Calculated properties

We ran LAK with a full core hole on r²SCAN geometries on an O atom (neighbours Ga at 1.84 Å (which has 4 O), Zn at 1.87 Å (4 O), Zn at 1.99 Å (4 O); 2.63 Å from the defect) at an O vacancy (charge +2; the missing O was bonded to 1 Ga and 2 Zn; nearest metals Zn at 2.1 Å, Ga at 2.5 Å, Zn at 2.5 Å, Ga at 2.6 Å and Ga at 3.7 Å) in amorphous Ga-Zn mixed oxide with a molar Ga-to-Zn ratio of 1:2 (remark: such values missed their lab check; a learned potential made the glass) and found that its chemical shift of the O K absorption edge onset vs. the same atom with the defect absent is 0.06 eV and its defect-induced shift of the same atom's O K-edge absorption centroid is -0.13 eV.

We ran r²SCAN with half a core hole on an O atom (neighbours Ga at 1.92 Å (which has 4 O), In at 2.15 Å (5 O), In at 2.25 Å (6 O), In at 2.34 Å (6 O); 3.96 Å from the defect) at an O vacancy (charge +2; the missing O was bonded to 1 In and 2 Ga; nearest metals Ga at 2.1 Å, In at 2.3 Å, Ga at 2.4 Å, Ga at 3.0 Å and In at 3.5 Å) in amorphous In-Ga mixed oxide with a molar In-to-Ga ratio of 1:1 (remark: such values missed their lab check; a learned potential made the glass) and found that its chemical shift of the O K absorption edge onset vs. the same atom with the defect absent is 0.50 eV and its defect-induced shift of the same atom's O K-edge absorption centroid is -0.16 eV.

We ran LAK with a full core hole on r²SCAN geometries on an O atom (of a hydroxyl; neighbours Ga at 2.03 Å (which has 4 O), Ga at 2.10 Å (5 O), Zn at 2.36 Å (5 O); H at 0.981 Å; 0.98 Å from the defect) at interstitial H (charge +1; as a hydroxyl; nearest metals Ga at 2.4 Å, Ga at 2.4 Å, Ga at 2.5 Å, Ga at 2.9 Å and Zn at 3.1 Å) in amorphous Ga-Zn mixed oxide with a molar Ga-to-Zn ratio of 5:1 (remark: such values missed their lab check; a learned potential made the glass) and found that its chemical shift of the O K absorption edge onset vs. the same atom with the defect absent is 1.83 eV and its defect-induced shift of the same atom's O K-edge absorption centroid is 0.71 eV.

When an O atom (neighbours In at 2.05 Å (which has 5 O), In at 2.09 Å (6 O), In at 2.19 Å (6 O); 2.94 Å from the defect) at an O vacancy (charge 0; the missing O was bonded to 1 In, 2 Ga and 1 Zn; nearest metals Ga at 1.6 Å, Ga at 1.6 Å, In at 2.2 Å, Zn at 2.4 Å and In at 3.7 Å) in amorphous In-Ga-Zn oxide (In:Ga:Zn = 2:1:1) is calculated with LAK with a full core hole on r²SCAN geometries (remark: such values missed their lab check; a learned potential made the glass), the chemical shift of the O K absorption edge onset vs. the same atom with the defect absent is -0.53 eV and the defect-induced shift of the same atom's O K-edge absorption centroid is 0.08 eV.